Calculations on AuBe5-type UNi$_{5}$ (biaxially strained by +1.5% in the (111) plane) with PBEsol yield an energy relative to the unstrained structure of 5.912 meV/atom and a half-trace of the in-plane stress tensor (compression negative) of 4.992 GPa.